Calculated properties

PBEsol on HSE06 geometries run on C [Fd-3m], B on C's site next to B on C's site, charge -1, spin 1/2, about D3d symmetry, nucleus: C with 4 C at 1.54 Å, 4.25 Å from the atom with the most spin, mean of 6 alike finished: isotropic HFCC for ¹³C = 0.75 MHz, dipolar part of the ¹³C hyperfine interaction, (A∥ − A_iso)/2 = 0.50 MHz, atomic spin population (Voronoi partitioning) = 0.003 electrons
DD-PBE0 on HSE06 geometries run on 4H-silicon carbide, substitutional Ca impurity at the Si site (CaSi), 4H polytype, charge -1, spin 1/2, on the quasi-cubic site of Si, about Cs symmetry, nucleus: C with 4 Si at 1.87 to 1.89 Å, 2.91 Å from the atom with the most spin, mean of 2 alike finished: isotropic HFCC for ¹³C = 3.26 MHz, dipolar part of the ¹³C hyperfine interaction, (A∥ − A_iso)/2 = 1.68 MHz, atomic spin population (Voronoi partitioning) = 0.011 electrons